Compound, Symmetry, Case, Functional, Remark, Result
3C-SiC, -, "Ti(Si), using elemental reference phases for the atomic chemical potentials", r2SCAN with HSE06 band edges, not checked against measurements, formation energy ΔEf with the Fermi level at the center of the bandgap 1.02 eV; favored charge state for the Fermi level at the gap center 0.00 e
α-GeSe, Pnma, "interstitial Ni, with the pure elements as reservoirs", rev-vdW-DF2 with HSE06 band edges, a lower state may be missing; not checked against measurements, formation energy ΔEf with the Fermi level at the center of the bandgap 0.68 eV; favored charge state for the Fermi level at the gap center 0.00 e
ZnTe, F-43m, "B on Zn's site, with the pure elements as reservoirs", HSE06, not checked against measurements, formation energy ΔEf with the Fermi level at the center of the bandgap 3.13 eV; favored charge state for the Fermi level at the gap center 1 e; formation energy in the +1 charge state with the Fermi level at the valence band maximum 1.97 eV; formation energy in the -1 charge state with the Fermi level at the valence band maximum 5.58 eV
2H-WS2, -, "O(S), using elemental reference phases for the atomic chemical potentials", r2SCAN+rVV10 with HSE06 band edges, not checked against measurements, formation energy ΔEf with the Fermi level at the center of the bandgap -1.37 eV; favored charge state for the Fermi level at the gap center 0.00 e
zinc-blende GeSi, No. 216, "Zr(Si), using elemental reference phases for the atomic chemical potentials", r2SCAN with HSE06 band edges, not checked against measurements, formation energy ΔEf with the Fermi level at the center of the bandgap 1.82 eV; favored charge state for the Fermi level at the gap center 0.00 e
alpha-Ga2O3, -, "Fe(i), using elemental reference phases for the atomic chemical potentials", rev-vdW-DF2 with HSE06 band edges, a lower state may be missing; an unsure finite-size correction; not checked against measurements, formation energy ΔEf with the Fermi level at the center of the bandgap 1.15 eV; favored charge state for the Fermi level at the gap center 3 e
cubic TiSrO3, No. 221, "Co(i), using elemental reference phases for the atomic chemical potentials", HSE06, a lower state may be missing; a hybrid suits this metal reservoir poorly; not checked against measurements, formation energy ΔEf with the Fermi level at the center of the bandgap 0.83 eV; favored charge state for the Fermi level at the gap center 2 e; formation energy in the +3 charge state with the Fermi level at the valence band maximum -3.95 eV; formation energy in the +2 charge state with the Fermi level at the valence band maximum -2.50 eV; formation energy in the +1 charge state with the Fermi level at the valence band maximum 0.41 eV
ZB InP, -, "Nb(In), using elemental reference phases for the atomic chemical potentials", r2SCAN+rVV10 with HSE06 band edges, not checked against measurements, formation energy ΔEf with the Fermi level at the center of the bandgap 0.99 eV; favored charge state for the Fermi level at the gap center 0.00 e
Al7BN8, No. 8, "O(N), ordered alloy, 2a site coordinated by 1 B and 3 Al at an average distance of 1.83 Å, chemical potentials set to those of the pure elements", HSE06, a lower state may be missing; not checked against measurements, formation energy ΔEf with the Fermi level at the center of the bandgap -2.93 eV; favored charge state for the Fermi level at the gap center 1 e; formation energy in the +1 charge state with the Fermi level at the valence band maximum -5.46 eV
cubic diamond (C), -, "Re(C), using elemental reference phases for the atomic chemical potentials", rev-vdW-DF2 with HSE06 band edges, not converged with the cell's size; not checked against measurements, formation energy ΔEf with the Fermi level at the center of the bandgap 12.89 eV; favored charge state for the Fermi level at the gap center 0.00 e
AlIn3As4, No. 215, "O(As), ordered alloy, elemental reference states for all atomic chemical potentials", HSE06, not checked against measurements, formation energy ΔEf with the Fermi level at the center of the bandgap -0.95 eV; favored charge state for the Fermi level at the gap center 1 e; formation energy in the +1 charge state with the Fermi level at the valence band maximum -1.47 eV; formation energy in the -1 charge state with the Fermi level at the valence band maximum 0.11 eV
ZrO2, Pca21, "interstitial Li, with the pure elements as reservoirs", rev-vdW-DF2 with HSE06 band edges, a lower state may be missing; not checked against measurements, formation energy ΔEf with the Fermi level at the center of the bandgap -0.58 eV; favored charge state for the Fermi level at the gap center 1 e
baddeleyite-type HfO2, -, "Ir(Hf), using elemental reference phases for the atomic chemical potentials", rev-vdW-DF2 with HSE06 band edges, not checked against measurements, formation energy ΔEf with the Fermi level at the center of the bandgap 10.00 eV; favored charge state for the Fermi level at the gap center -1 e
zinc-blende GaP, No. 216, "Mo(i), using elemental reference phases for the atomic chemical potentials", rev-vdW-DF2 with HSE06 band edges, a lower state may be missing; not checked against measurements, formation energy ΔEf with the Fermi level at the center of the bandgap 3.62 eV; favored charge state for the Fermi level at the gap center 0.00 e
alpha-quartz SiO2, -, "Pd(Si), using elemental reference phases for the atomic chemical potentials", r2SCAN with HSE06 band edges, not converged with the cell's size; not checked against measurements, formation energy ΔEf with the Fermi level at the center of the bandgap 10.88 eV; favored charge state for the Fermi level at the gap center -1 e
rutile SnO2, No. 136, "Li(i), using elemental reference phases for the atomic chemical potentials", HSE06, a lower state may be missing; not checked against measurements, formation energy ΔEf with the Fermi level at the center of the bandgap -2.92 eV; favored charge state for the Fermi level at the gap center 1 e; formation energy in the +1 charge state with the Fermi level at the valence band maximum -4.35 eV
B3 AlP, -, "B(i), using elemental reference phases for the atomic chemical potentials", rev-vdW-DF2 with HSE06 band edges, a lower state may be missing; not checked against measurements, formation energy ΔEf with the Fermi level at the center of the bandgap 3.87 eV; favored charge state for the Fermi level at the gap center 1 e
h-BN, -, "Be(B), using elemental reference phases for the atomic chemical potentials", HSE06, not checked against measurements, formation energy ΔEf with the Fermi level at the center of the bandgap 1.89 eV; favored charge state for the Fermi level at the gap center -1 e; formation energy in the 0 charge state with the Fermi level at the valence band maximum 3.83 eV; formation energy in the -1 charge state with the Fermi level at the valence band maximum 4.65 eV
ZrHfO4, No. 65, "S(O), at the 4j position with 2 hafnium and 1 zirconium neighbors averaging 2.10 Å away, using elemental reservoirs", rev-vdW-DF2 with HSE06 band edges, not checked against measurements, formation energy ΔEf with the Fermi level at the center of the bandgap 4.62 eV; favored charge state for the Fermi level at the gap center 0.00 e
ferroelectric NbLiO3, -, "Cl(i), using elemental reference phases for the atomic chemical potentials", r2SCAN with HSE06 band edges, a lower state may be missing; the guest may have taken a host atom's site; not checked against measurements, formation energy ΔEf with the Fermi level at the center of the bandgap 3.68 eV; favored charge state for the Fermi level at the gap center 1 e
GeAsSe, No. 52, "Cu(i), using elemental reference phases for the atomic chemical potentials", rev-vdW-DF2 with HSE06 band edges, a lower state may be missing; not checked against measurements, formation energy ΔEf with the Fermi level at the center of the bandgap 0.27 eV; favored charge state for the Fermi level at the gap center 1 e
2H-MoS2, No. 194, "Co(i), using elemental reference phases for the atomic chemical potentials", HSE06, a lower state may be missing; a hybrid suits this metal reservoir poorly; not checked against measurements, formation energy ΔEf with the Fermi level at the center of the bandgap 0.85 eV; favored charge state for the Fermi level at the gap center 1 e; formation energy in the +1 charge state with the Fermi level at the valence band maximum 0.13 eV; formation energy in the 0 charge state with the Fermi level at the valence band maximum 1.21 eV; formation energy in the -1 charge state with the Fermi level at the valence band maximum 2.60 eV
B3 AlAs, -, "Ti(Al), using elemental reference phases for the atomic chemical potentials", r2SCAN with HSE06 band edges, not checked against measurements, formation energy ΔEf with the Fermi level at the center of the bandgap 0.81 eV; favored charge state for the Fermi level at the gap center 0.00 e
β-Si3N4, -, "Br(N), 2c Wyckoff site, 3 Si neighbors at an average of 1.73 Å, chemical potentials referenced to the elemental phases (Δμi = 0)", HSE06, not checked against measurements, formation energy ΔEf with the Fermi level at the center of the bandgap 7.41 eV; favored charge state for the Fermi level at the gap center 1 e; formation energy in the +2 charge state with the Fermi level at the valence band maximum 2.09 eV; formation energy in the +1 charge state with the Fermi level at the valence band maximum 4.53 eV; formation energy in the 0 charge state with the Fermi level at the valence band maximum 7.54 eV
diamond cubic Si, -, "Ba(Si), using elemental reference phases for the atomic chemical potentials", HSE06, not converged with the cell's size; not checked against measurements, formation energy ΔEf with the Fermi level at the center of the bandgap 3.70 eV; favored charge state for the Fermi level at the gap center 0.00 e; formation energy in the +1 charge state with the Fermi level at the valence band maximum 3.25 eV; formation energy in the 0 charge state with the Fermi level at the valence band maximum 3.70 eV; formation energy in the -1 charge state with the Fermi level at the valence band maximum 4.50 eV
CuAu-ordered AlGaAs2, No. 115, "Be(Ga), ordered alloy, elemental reference states for all atomic chemical potentials", r2SCAN with HSE06 band edges, not checked against measurements, formation energy ΔEf with the Fermi level at the center of the bandgap 0.40 eV; favored charge state for the Fermi level at the gap center -1 e
trigonal Te, P3121, "interstitial P, with the pure elements as reservoirs", HSE06, an unsure finite-size correction; a lower state may be missing; not checked against measurements, formation energy ΔEf with the Fermi level at the center of the bandgap 2.32 eV; favored charge state for the Fermi level at the gap center -1 e; formation energy in the +1 charge state with the Fermi level at the valence band maximum 1.99 eV; formation energy in the 0 charge state with the Fermi level at the valence band maximum 2.34 eV; formation energy in the -1 charge state with the Fermi level at the valence band maximum 2.68 eV
rutile GeO2, No. 136, "Li(i), using elemental reference phases for the atomic chemical potentials", HSE06, a lower state may be missing; not checked against measurements, formation energy ΔEf with the Fermi level at the center of the bandgap -1.76 eV; favored charge state for the Fermi level at the gap center 1 e; formation energy in the +1 charge state with the Fermi level at the valence band maximum -3.66 eV
wurtzite ZnO, -, "Al(Zn), using elemental reference phases for the atomic chemical potentials", HSE06, not checked against measurements, formation energy ΔEf with the Fermi level at the center of the bandgap -4.58 eV; favored charge state for the Fermi level at the gap center 1 e; formation energy in the +1 charge state with the Fermi level at the valence band maximum -5.86 eV
w-AlN, -, "Cl(N), using elemental reference phases for the atomic chemical potentials", rev-vdW-DF2 with HSE06 band edges, not converged with the cell's size; not checked against measurements, formation energy ΔEf with the Fermi level at the center of the bandgap 3.68 eV; favored charge state for the Fermi level at the gap center 2 e
bixbyite In2O3, No. 206, "substitutional vanadium on the indium site, Wyckoff 24d, CN = 6 (O), d_avg = 2.19 Å, μi = μi(elemental phase)", HSE06, a hybrid suits this metal reservoir poorly; not checked against measurements, formation energy ΔEf with the Fermi level at the center of the bandgap -3.80 eV; favored charge state for the Fermi level at the gap center 2 e; formation energy in the +2 charge state with the Fermi level at the valence band maximum -6.40 eV; formation energy in the +1 charge state with the Fermi level at the valence band maximum -4.86 eV; formation energy in the 0 charge state with the Fermi level at the valence band maximum -2.60 eV
zinc-blende InAs, -, "H(i), using elemental reference phases for the atomic chemical potentials", HSE06, not checked against measurements, formation energy ΔEf with the Fermi level at the center of the bandgap 0.71 eV; favored charge state for the Fermi level at the gap center 1 e; formation energy in the +1 charge state with the Fermi level at the valence band maximum 0.49 eV